DFT results

compound & system & functional & remark & decadic logarithm of the Eyring–Polanyi rate per bond in s⁻¹ at 80 °C with etchant at 1 mol dm⁻³ & decadic logarithm of the Eyring–Polanyi rate per bond in s⁻¹ at 160 °C with etchant at 1 mol dm⁻³ \\
\hline
aqueous cleavage of the Zn-O bond of Zn(OH)(H2O)2-OZn(OH)(H2O)2 (a cluster model of an oxide of In, Ga, Zn or Sn, such as IGZO or ITO) by acid hydrolysis with H3O⁺ & 3 more waters included explicitly, 1 mol dm⁻³ etchant, proceeds by hydrolysis & r²SCAN-D4/SMD//B3LYP-D4 & this method missed its lab check; the change with temperature is unreliable; a structure keeps a stray imaginary mode; the metal has fewer neighbors than in many solids, so may react far more easily than its film; the metal may hold too few waters; ωB97M-V's barriers on metals are below measured ones; forms with a further bridge, which can be much lower, were left out & 9.3 & 9.9 \\